## InGaZnO4 (amorphous, low density, 4.75 g/cm³), In atom (with a share of the trapped electrons; neighbours O at 2.09, 2.18, 2.26 and 2.38 Å; nearest metal In at 2.84 Å; 1.64 Å from the defect) at an O vacancy holding one H (charge -1; as H on metal; the missing O was bonded to 3 In; nearest metals In at 1.6 Å, In at 1.9 Å, In at 2.1 Å, Zn at 3.0 Å and Zn at 3.3 Å)
HSE06 ΔSCF on r2SCAN geometries results
remark: not checked against measurements; a learned potential made the glass; it may ionize in a larger cell; metals trap two of the electrons, and in HSE06 such forms are almost never as stable as charge +1; without the cell's charged background, about 0.2 eV higher per unit of positive charge
indium 3d core-level binding energy minus its mean value in the film without defects: -1.05 eV